Simulation summary

At the HSE06 level, N substituting for O, with H added, near the a-Al2O3/a-InGaZnO4 interface (distance from interface 2 into the amorphous InGaZnO4: 6.6 Å) (remark: one site in one model; this method missed its lab check) shows an a_iso (14N, atom with the most spin, q = +1) of 34.1 MHz.
At the HSE06 level, Se on the N site of a two-Si-coordinated N dangling bond near the interface of Si3N4 on the polar surfaces of Al0.25Ga0.75N (a-Si3N4, 3.3 Å from interface 1 on metal-polar Al0.25Ga0.75N(0001)) (remark: one site in one model; this method missed its lab check) shows an a_iso (14N, atom with the most spin, q = +1) of 16.4 MHz.